Simulation summary

Si4O5N2 on Si(001), Si dangling bond (backed by three Si, a model of the Pb1 centre) with added CH3 near the interface, 1.1 Å into the Si from interface 2 / DFT (r2SCAN) (remark: one site in one model; shallow levels aren't counted; a lower structure may be missing; its depth differs with its charge) / Fermi-level-independent charge state within the band gap of Si: 0.00 e
amorphous GaZnO_x (Ga/Zn = 1/5), O atom (neighbours Ga at 1.91 Å (which has 4 O), Zn at 1.92 Å (4 O), Zn at 1.97 Å (3 O), Zn at 2.06 Å (3 O); 2.77 Å from the defect) at an O vacancy (charge 0; the missing O was bonded to 4 Zn; nearest metals Zn at 1.6 Å, Zn at 1.7 Å, Zn at 1.7 Å, Zn at 1.9 Å and Zn at 3.7 Å), broadening of 1 eV, energy axis shifted so the ZnO peak matches experiment / r2SCAN with half a core hole (remark: such values missed their lab check; a learned potential made the glass) / O K-edge absorption threshold (taken at a cross-section of 0.25 Mb): 531.69 eV / intensity-weighted mean energy of the O K-edge absorption (528–548 eV): 539.25 eV / O K-edge NEXAFS peak position (1st of 2): 537.5 eV / E_peak (O K-edge XAS, 2nd of 2 peaks): 545.8 eV
Sc-doped tetragonal (P42/nmc) ZrO2 with Sc on 12.5% of cation sites and compensating vacancies on 3.12% of O sites, in-plane cell vectors of the polar phase's (001) plane scaled by 0% biaxial strain, own orientation of lowest energy, one special quasi-random Zr28Sc4O62 cell / r2SCAN+rVV10 / mass density: 5.756 g/cm3 / effective infrared-active mode frequency: 233 1/cm
amorphous In-Ga-Zn oxide (In:Ga:Zn = 3:2:1), O atom (bonded to 3 In and 1 Zn; 2.55 Å from the defect) at an O vacancy holding one H (charge +1; as H on metal; the missing O was bonded to 2 In and 1 Ga; nearest metals In at 1.9 Å, In at 2.1 Å, Ga at 2.7 Å, Ga at 3.1 Å and Ga at 3.4 Å) / LAK on r2SCAN geometries (remark: such values missed their lab check; a learned potential made the glass; the sign means little, as η is near 1) / NQCC C_Q for ¹⁷O: -2.14 MHz
a-InGaZnO4 at a low density of 5.24 g/cm³, O atom (bonded to 2 Ga and 1 Zn; 3.98 Å from the defect) at an O vacancy (charge +2; the missing O was bonded to 1 In and 2 Ga; nearest metals Ga at 2.0 Å, In at 2.6 Å, Zn at 2.8 Å, Ga at 2.8 Å and Ga at 3.2 Å) / DFT (r2SCAN) (remark: not checked against measurements; a learned potential made the glass; includes a lasting rearrangement of the glass; without the cell's charged background, about 0.2 eV higher per unit of positive charge; with the core hole its sign may differ) / initial-state O 1s core-level binding energy shift relative to the O average in the defect-free film: -0.26 eV / ΔE_B(O 1s, initial state) with respect to the same site in the defect-free cell: -0.17 eV
Si3H8 adsorbed on the mixed nickel/silicon-terminated (111) face of NiSi already covered with 8.6 CO species per square nanometer, 1.16 nm² of surface per periodic cell / rev-vdW-DF2 (remark: the surface itself rearranges) / length of the longest Si-H bond within the adsorbed species: 1.51 Å / Si–Si bond length in the adsorbate: 2.35 Å
Hf2Si2O5N2 in the amorphous state, reaction Si-O + H2 → Si-H + H-O of one molecule with one Si-O bond, lowest value found among bonds of this type / r2SCAN+rVV10 (remark: this method missed its lab check on reaction energies; a learned potential made the glass; the search is unsure in glasses with a metal) / energy of the product minus that of the free molecule plus the empty glass: 0.04 eV
the reaction Al(CH3CH(CH2)CH3)3* → Al(CH3CH(CH2)CH3)2* + CH3CH(CH2)CH3* on Al-terminated θ-CuAl2(001) precovered with 7.1 Cl per nm², 1.83 nm² cell / rev-vdW-DF2 (remark: this method missed its lab check on clean surfaces' barriers; the surface itself rearranges; it may split as it lands; the layer rearranges into a higher form than its reference, and a lower one may exist) / intrinsic activation energy of the surface step, from the adsorbed reactant: 0.97 eV